First-principles data

Formula & Space group & Theory & Remark & ω$_{max}$(Γ) [cm^-1] \\
\hline
Si2GeSn & R3m & rVV10 & without LO-TO splitting & 363 \\